Simulation summary

We ran DFT (PBEsol) on monoclinic Ba4SnSiSe8 (space group Pm) (lattice parameters set to Ba4SnSiS8 values) and found that its lowest optical phonon at the zone centre (negative if imaginary) is 40.41 cm⁻¹.

We ran HSE06 hybrid DFT on chalcopyrite CuAlS2 (space group I-42d) ((110) biaxial strain, ε_∥ = +3%, ε_⊥ = 0) and found that its lowest optical phonon at the zone centre (negative if imaginary) is 72.33 cm⁻¹.

When Ca6TiO8 (space group Fm-3m) is calculated with r2SCAN meta-GGA, the lowest optical phonon at the zone centre (negative if imaginary) is 130.9 cm⁻¹, the mean lattice thermal conductivity at 300 K is 8.402 W/(m K) and the mean lattice thermal conductivity at 300 K with a single isotope of each element is 8.477 W/(m K).

We ran r2SCAN meta-GGA on tetragonal MoRu2Ni2 (space group I4mm) (+1.5% shear deformation between [001] and [110]) and found that its lowest optical phonon at the zone centre (negative if imaginary) is 112.3 cm⁻¹.